Sr4ZnIn (P4/mmm) was studied in r²SCAN-L, where its density of states within about 0.4 eV of the Fermi level equals 0.814 states/eV per atom.

The point defect Ga_Ru^× (14-fold site) in Zr3Ru4Ga (R-3m) (32-atom cell) was studied in OFR2, where its density of states within about 0.4 eV of the Fermi level equals 0.350 states/eV per atom.

the PuAs (110) surface (Fm-3m) (12.2 Å film) was studied in PBEsol, where its surface energy equals 1.47 J/m2.

Within HSE06, Eu4NiPtCu2Al8 (Cm) (remark: doubtful: it includes the strain energy of another functional's geometry) is found to have an energy of mixing from Eu2PtCuAl4 and Eu2NiCuAl4 in the Amm2 structure of 1.537 meV/atom.